Calculated properties

compound  symmetry  experiment  functional  heat of formation [eV per atom]
Sc4O  I41/amd  -  r2SCAN+rVV10  -1.2
TiGeO4  P-421m  -  HSE06 hybrid DFT  -2.4
Pd3Pb2Te2  Pmmn  -  r2SCAN+rVV10  -0.4
Sr5(PO4)3F  P63/m  -  r2SCAN meta-GGA  -3.3
Co  Fm-3m  formation enthalpy = 0.11 kcal/mol, or 0.00477 eV/atom (face-centered cubic, 298 K, relative to hexagonal Co)  r2SCAN+rVV10  0.0
BaZn(BO3)F  P-6  -  r2SCAN meta-GGA  -2.8
Lu2CuO4  I4/mmm  -  r2SCAN+U  -3.0
α-Zn3V2O8  -  -  r2SCAN meta-GGA  -2.2
Co3Si  P63/mmc  -  r2SCAN meta-GGA  -0.1
NiZnGa  P63/mmc  -  r2SCAN meta-GGA  -0.2
Ba3O  P63/mcm  -  r2SCAN meta-GGA  -1.3
CuCdAlTe3  C2221  -  HSE06 hybrid DFT  -0.5
Sr2Au3As  Imm2  -  r2SCAN+rVV10  -0.9
Ca3Al2Ge3O12 garnet  -  -  r2SCANh  -2.8
CuGe2As3  Cc  -  r2SCAN meta-GGA  -0.1
SrAl12O19  P63mc  -  r2SCAN meta-GGA  -3.3
YSbSe3  P21/m  -  r2SCAN meta-GGA  -1.2
LiCaP  Pnma  -  r2SCAN meta-GGA  -1.2
Al4TiO8  C2/m  -  r2SCANh  -3.3
Sc3Ni4As4  Immm  -  r2SCAN meta-GGA  -0.9
Zr7N8  P-1  -  r2SCAN+rVV10  -2.0
ZnGaAsS  R3m  -  HSE06 hybrid DFT  -0.7
V5Ge  Cmmm  -  r2SCAN meta-GGA  -0.2
CaCN2  R-3m  formation enthalpy = -352 kJ/mol (298 K)  r2SCAN meta-GGA  -1.0